{"formula": "TiHfO4", "sg": "#109", "case": "(110) facet, 7.1 Å thick layer", "xc": "SCAN", "conduction band minimum below the vacuum level [eV]": 5.09}
{"formula": "Hg2Mg2S3Se", "sg": "#160", "case": "(11-20) facet, 4.2 Å thick layer", "xc": "DFT (r2SCAN)", "conduction band minimum below the vacuum level [eV]": 3.43}
{"formula": "BeGeAs2", "sg": "R3m", "case": "(11-20) surface, 7.7 Å film", "xc": "DFT (PBEsol)", "conduction band minimum below the vacuum level [eV]": 4.70}
{"formula": "BSb", "sg": "F-43m", "case": "(110) surface, 9.2 Å film", "xc": "HSE03", "conduction band minimum below the vacuum level [eV]": 4.34}
{"formula": "BaZnAsF", "sg": "P4/nmm", "case": "(100) surface, 4.2 Å film", "xc": "DFT (PBEsol)", "conduction band minimum below the vacuum level [eV]": 2.88}
{"formula": "HfSSe", "sg": "#12", "case": "two-dimensional structure, 2-layer slab", "xc": "r2SCAN+rVV10", "conduction band minimum below the vacuum level [eV]": 5.13}
{"formula": "SnGeO4", "sg": "#113", "case": "(100) facet, 9.2 Å thick layer", "xc": "optB88-vdW", "conduction band minimum below the vacuum level [eV]": 6.60}
{"formula": "BN", "sg": "F-43m", "case": "(110) surface, 5.1 Å film", "xc": "DFT (PBEsol)", "conduction band minimum below the vacuum level [eV]": 4.07, "lab value": "BN (cubic, F-43m): electron affinity = -0.3 eV"}
{"formula": "Bi2Te3", "sg": "#166", "case": "two-dimensional structure, layer count 1", "xc": "hybrid DFT (HSE06)", "conduction band minimum below the vacuum level [eV]": 4.23, "lab value": "Bi2Te3 (R-3m): electron affinity = 5.2 eV"}
{"formula": "Sb2Se3", "sg": "Pnma", "case": "sheet, 1 layer", "xc": "HSE06@PBE", "conduction band minimum below the vacuum level [eV]": 4.12, "lab value": "Sb2Se3 (Pnma): electron affinity = 4.15 eV"}
{"formula": "wurtzite MgTe", "case": "(10-10) facet, 8.0 Å thick layer", "xc": "DFT (LDA)", "conduction band minimum below the vacuum level [eV]": 3.86}
{"formula": "Li3PS2Se2", "sg": "P-421m", "case": "(100) surface, 12.3 Å film", "xc": "DFT (r2SCAN)", "conduction band minimum below the vacuum level [eV]": 3.96}
{"formula": "GaInO3 II", "case": "(10-10) facet, 11.5 Å thick layer", "xc": "hybrid DFT (HSE06)", "conduction band minimum below the vacuum level [eV]": 4.47}
{"formula": "PtSnS4", "case": "two-dimensional structure", "xc": "hybrid DFT (HSE06)", "conduction band minimum below the vacuum level [eV]": 4.64}
{"formula": "chalcopyrite MgSiP2", "sg": "#122", "case": "(110) facet, 8.1 Å thick layer", "xc": "HSE06@PBE", "conduction band minimum below the vacuum level [eV]": 4.04}
{"formula": "Zn4CdSe5", "sg": "#160", "case": "(11-20) facet, 6.2 Å thick layer", "xc": "DFT (PBE)", "conduction band minimum below the vacuum level [eV]": 3.94}
{"formula": "chalcopyrite AgAlS2", "sg": "I-42d", "case": "(110) surface, 9.9 Å film", "xc": "hybrid DFT (HSE06)", "conduction band minimum below the vacuum level [eV]": 3.64}
{"formula": "Cd2AsCl", "sg": "#156", "case": "(11-20) facet, 9.0 Å thick layer", "xc": "PW91", "conduction band minimum below the vacuum level [eV]": 4.42}
{"formula": "AlCoO3", "sg": "#148", "case": "(11-20) facet, 4.8 Å thick layer", "xc": "DFT (PBEsol)", "conduction band minimum below the vacuum level [eV]": 5.79}
{"formula": "Sn3Cd2O8", "sg": "#12", "case": "(110) facet, 10.9 Å thick layer", "xc": "DFT (PBEsol)", "conduction band minimum below the vacuum level [eV]": 5.68}
{"formula": "WSeTe", "sg": "#164", "case": "two-dimensional structure, layer count 1", "xc": "DFT (LDA)", "remark": "doubtful", "conduction band minimum below the vacuum level [eV]": 4.15}
{"formula": "Al2O3", "case": "film with its surfaces parallel to the (100) planes, roughly 12 Å in thickness, outermost Al sites occupied by In", "xc": "DFT (PBEsol)", "conduction band minimum below the vacuum level [eV]": 3.46}
{"formula": "Cd2SSe", "sg": "P3m1", "case": "(11-20) surface, 4.3 Å film", "xc": "HSE06@PBE", "conduction band minimum below the vacuum level [eV]": 3.58}
{"formula": "ordoñezite (ZnSb2O6)", "case": "(001) facet, 18.7 Å thick layer", "xc": "PBE+D3", "conduction band minimum below the vacuum level [eV]": 6.32}